First-principles data

tetragonal CaRu2Sb2 (I4/mmm)
functional: PET-OMat-S (machine-learned potential)
remark: without LO-TO splitting
ω_max(Γ): 243 cm^-1